Calculated properties

Within r²SCAN, Sc substituting for Al at the Al3Sc(111)/Ta-terminated WC-type TaN(0001) coincidence interface (one antisite atom per 0.87 nm², matched at 1:4 surface cells, rotated by 0°, TaN strained by -1.6% and -1.6%) (remark: not checked against measurements; an idealized interface, with no sites tried inside the TaN; the host has moments that may be an artifact; the conductor would break within itself first) is found to have a free-surface segregation energy from a substitutional site in bulk Al3Sc (negative if bound) (antisite atom on the TaN fracture surface) of -0.45 eV.
S substituting for Al at the coincidence interface of Al3Sc(111) with two sheets of graphene (one solute atom per 0.87 nm², matched at 3:16 surface cells, rotated by 30°, graphene strained by 1.8% and 1.8%) was studied in r2SCAN+rVV10 (remark: not checked against measurements; an idealized interface, with no sites tried inside the graphene), where its bulk-to-free-surface segregation energy of a substitutional solute, bulk Al3Sc to Al3Sc fracture surface (negative ⇒ segregation favoured) equals -1.81 eV.
Within r²SCAN, S replacing Al at the coincidence heterointerface of Al3Sc(111) and the N-terminated (111) face of TiN (one solute atom per 0.87 nm², matched at 1:4 surface cells, rotated by 0°, TiN strained by -3.4% and -3.4%) (remark: not checked against measurements; an idealized interface, with no sites tried inside the TiN; the conductor would break within itself first) is found to have a ΔE_seg (substitutional site in bulk Al3Sc → TiN fracture surface, < 0 if bound) of 0.95 eV.